Calculated properties

zincblende indium arsenide, Ge incorporated on the As sublattice, [defect] = 1×10²⁰ cm⁻³, q = -1, ignoring scattering from mobile carriers
functional: HSE06 (partly with r²SCAN force constants) + T-matrix and Boltzmann transport
remark: the same calculation in r2SCAN missed its lab check on dopants that give free carriers; the defect's scattering is probably a little low; the change in the bonds probably reaches beyond the atoms calculated
phonon thermal conductivity degradation (T = 300 K): 10 %
300 K thermal resistivity rise due to defects: 4.1 m K/kW

Si3H8* → SiH3SiH2SiH2* + H* on Si-terminated C54-TiSi2(111) with 10.3 Cl/nm² preadsorbed, simulation cell of 1.36 nm² in the surface plane
functional: harmonic transition-state theory on rev-vdW-DF2
remark: this method missed its lab check on clean surfaces' barriers; the surface itself rearranges; the layer rearranges into a lower form than its reference; an adsorbed state may be short-lived; it may split as it lands; the layer has a lower arrangement that the search missed; counts from the reactant's rearranged layer; the top may be too high, as its layer is in a higher form than the reactant's; may include a further rebuilding of the surface
log10 k_fwd (s⁻¹) at 200 °C: -8.3
log10 k_fwd (s⁻¹) at 300 °C: -4.8
log10 k_fwd (s⁻¹) at 400 °C: -2.3

transfer of one H atom from adsorbed cyclo[CH2CHCHCHCHCH] to the Ru(0001) surface to leave adsorbed C6H6
functional: RPBE//rev-vdW-DF2
activation energy (Ea) relative to the adsorbed reactant state: 0.55 eV

the gas-phase dissociative ionization e⁻ + InH2I → InH2 + I⁺ + 2 e⁻
functional: ωB97M-V//ωB97X-D3(BJ)
remark: not checked against measurements
0 K thermochemical limit for the reaction: 13.32 eV

a-Ga-Zn-O (cation ratio Ga:Zn = 1:2), Zn atom (bonded to 4 O; 3.97 Å from the defect) at interstitial H (charge -1; as a hydroxyl; nearest metals Ga at 2.3 Å, Zn at 2.3 Å, Zn at 2.4 Å, Zn at 2.6 Å and Zn at 2.7 Å)
functional: HSE06 on r²SCAN geometries
remark: such values missed their lab check; a learned potential made the glass; metals trap two of the electrons, and in HSE06 such forms are almost never as stable as charge +1; includes a lasting rearrangement of the glass
⁶⁷Zn quadrupole coupling constant (C_Q): 36.3 MHz

reduced-density amorphous InGaZnO4 (ρ = 5.24 g cm⁻³), O atom (bonded to 1 In, 1 Ga and 1 Zn at 1.82 to 2.05 Å) (the lower in coupling of 2 such), pristine, quenched model 5
functional: LAK on r²SCAN geometries
remark: such values missed their lab check; a learned potential made the glass; the sign means little, as η is near 1
electric quadrupole coupling constant C_Q of the O-17 nucleus: -3.91 MHz

cubic boron arsenide, Co incorporated on the B sublattice, total magnetic moment 2 μB for q = 0 and 3 μB for q = -1
functional: DD-r²SCAN
remark: such values missed their lab check
Franck–Condon shift dFC in charge state 0, from the geometry of charge state -1: 0.07 eV
HR factor, q = 0, starting at the q = -1 geometry: 3.4
effective vibrational energy ħΩ of the charge 0 state along the 0/-1 configuration coordinate: 22 meV
Franck–Condon shift dFC in charge state -1, from the geometry of charge state 0: 0.09 eV
HR factor, q = -1, starting at the q = 0 geometry: 3.7
effective vibrational energy ħΩ of the charge -1 state along the 0/-1 configuration coordinate: 23 meV

CH2OH* → CH2* + OH* on Si-terminated CoSi2(111)
functional: optB88-vdW//rev-vdW-DF2
remark: the same calculation in rev-vdW-DF2 missed its lab check
activation energy (Ea) relative to the adsorbed reactant state: 0.36 eV

Ge(100)-(2×1), with one H on each dimer atom, etch step (*Ge)2(*GeH)GeH + H2(g) → (*Ge)(*GeH)GeH2 + *GeH (H2 breaking the Ge-Ge back bond), 1.28 nm² cell
functional: RPBE//r²SCAN+rVV10
remark: r2SCAN+rVV10 missed its lab check on barriers
energy barrier from the adsorbed reactants to the transition state: 2.27 eV
TS energy relative to isolated reactants: 2.34 eV
reverse barrier height: 1.36 eV
largest energy rise from any state to a later one on the reaction profile (overall barrier): 2.34 eV

tetragonal hafnium oxide, C interstitial, optimal growth conditions for doping, C at 0 eV on a chemical-potential scale where the pure element is 0
functional: r²SCAN with HSE06 band edges
remark: a lower state may be missing; not checked against measurements
defect formation energy ΔHD,q (q = +4, EF = EV): -8.45 eV
defect formation energy ΔHD,q (q = +3, EF = EV): -4.05 eV
defect formation energy ΔHD,q (q = +2, EF = EV): -1.62 eV
defect formation energy ΔHD,q (q = +1, EF = EV): 2.60 eV
defect formation energy ΔHD,q (q = 0, EF = EV): 6.29 eV
formation energy with the Fermi level at midgap: 4.28 eV

amorphous In-Ga-Zn oxide (In:Ga:Zn = 10:1:1), O atom (bonded to 2 In and 1 Zn; to 3 In and 1 Zn without the defect; 3.00 Å from the defect) at an O vacancy holding one H (charge +1; as H on metal; the missing O was bonded to 3 In; nearest metals In at 2.1 Å, In at 2.3 Å, In at 2.4 Å, In at 2.9 Å and Zn at 3.2 Å)
functional: r²SCAN
remark: not checked against measurements; a learned potential made the glass; without the cell's charged background, about 0.2 eV higher per unit of positive charge; with the core hole its sign may differ
initial-state ΔBE(O 1s) vs. the O mean in the defect-free film: 0.13 eV
initial-state O 1s core-level shift (CLS) from the same atom's binding energy in the pristine structure: -0.13 eV

bare Mo(110), reaction MoO2Cl2 → MoO2Cl* + Cl* at a full inhibitor layer of acetic acid (bound by AcOH → C2H3O* + O* + ½ H2; 3.9 per nm²), 1.54 nm² cell
functional: r²SCAN+rVV10
remark: not checked against measurements
reaction energy from the separated reactants to the adsorbed products: -1.28 eV

3C-silicon carbide in F-43m, cubic, Sc incorporated on the Si sublattice, [defect] = 1×10²⁰ cm⁻³, q = -1, ignoring scattering from mobile carriers
functional: HSE06 (partly with r²SCAN force constants) + T-matrix and Boltzmann transport
remark: the same calculation in r2SCAN missed its lab check on dopants that give free carriers; may not be converged in the phonon mesh; from a small supercell, whose images affect the defect strongly
lattice thermal conductivity at room temperature with defect scattering from the mass difference only: 407 W/(m K)

the gas-phase dissociation Ir(Me-amd)(C2H4) → Ir(C2H4) + Me-amd, Me-amd: N,N'-dimethylacetamidinato
functional: B2GP-PLYP-D3(BJ)//ωB97X-D3(BJ)
remark: not checked against measurements
bond dissociation energy (BDE) at 0 K: 3.82 eV

pair of neutral Sr and W atoms in vacuum, lowest electronic state found, unrestricted calculation
functional: scalar-relativistic MP2
remark: unlike r2SCAN's
twice the total spin projection (2S_z) at 1.5 Å: 2
twice the total spin projection (2S_z) at 1.6 Å: 2
twice the total spin projection (2S_z) at 1.8 Å: 2
twice the total spin projection (2S_z) at 2 Å: 2
twice the total spin projection (2S_z) at 2.4 Å: 6

initially bare ZrO2(-111) (monoclinic phase) + 6.8 HCl/nm² adsorbed, lateral cell area of 1.33 nm²
functional: HSE06//r²SCAN+rVV10
remark: a rebuilt layer, which a real surface needn't reach
HOMO level of the slab relative to vacuum: -8.71 eV
conduction band minimum of the slab relative to vacuum: -4.20 eV

pair of neutral Si and Sn atoms in vacuum, lowest-lying electronic state obtained
functional: scalar-relativistic r²SCAN
remark: the basis may hold a barely bound electron too tightly
E_HOMO at R = 0.45 Å: -0.96 eV

reaction Ir(acac)3(g) + Al(CH3)3(g) → IrAl(s) + 6 C2H4(g) + 6 CO(g) + 3 H2(g), acac: acetylacetonate
functional: ωB97M(2) with measured sublimation enthalpies and rev-vdW-DF2's formation energy of the solid
remark: the same calculation in ωB97M-V missed its lab check
298 K reaction enthalpy: 7.11 eV

AlN (wurtzite), Si content 18.8% of cation sites, compensating cation vacancies 6.25% of cation sites, cell and ions relaxed to zero stress, single Al36Si9N48 SQS cell
functional: r²SCAN+rVV10
effective coordination number of aluminum: 3.9
average bond distance of Al to its bonded neighbors: 1.882 Å
effective coordination number of silicon: 3.8
average bond distance of Si to its bonded neighbors: 1.752 Å
effective coordination number of nitrogen: 3.6
average bond distance of N to its bonded neighbors: 1.848 Å

hydroxylated anatase TiO2(001), with 4.7 terminal OH per nm², etch step HCl(g) → Cl (on 1 Ti) + H (on 1 O) (HCl splitting its H-Cl bond, starting over Ti and O), 1.28 nm² cell
functional: r²SCAN+rVV10
remark: not checked against measurements
reactant adsorption energy before reaction (negative means binding): -0.29 eV
E(product) − E(separated reactants): -0.46 eV

gas-phase DEA reaction CFClI + e⁻ → CFCl⁻ + I
functional: r²SCAN-D4//ωB97X-D3(BJ)
remark: not checked against measurements
0 K thermochemical limit for the reaction: 0.28 eV

atomic P adsorbed on Ni-terminated δ-Ni2Si(100) (axes b < a < c)
functional: optB88-vdW//rev-vdW-DF2
remark: the same calculation in rev-vdW-DF2 missed its lab check; the surface itself rearranges
reaction energy of formation from gaseous PH3 and gaseous H2: -1.28 eV

2H-aluminum nitride, Si incorporated on the N sublattice, total magnetic moment 1 μB for q = +4 and 2 μB for q = +3
functional: DD-r²SCAN
remark: it has rearranged away from the named sites; one charge is never the lowest (negative U); an unsure charge correction; one vibration describes it poorly; such values missed their lab check
HR factor, q = +4, starting at the q = +3 geometry: 27
effective vibrational energy ħΩ of the charge +4 state along the +4/+3 configuration coordinate: 44 meV
HR factor, q = +3, starting at the q = +4 geometry: 55
effective vibrational energy ħΩ of the charge +3 state along the +4/+3 configuration coordinate: 35 meV
free-to-bound emission linewidth at 0 K (electron capture in charge state +4): 0.47 eV

gas-phase dissociative ionization e⁻ + BMe3(OH2) → BMe2(OH2) + CH3⁺ + 2 e⁻
functional: CCSD(T)//ωB97X-D3(BJ)
remark: not checked against measurements
0 K thermochemical limit for the reaction: 14.08 eV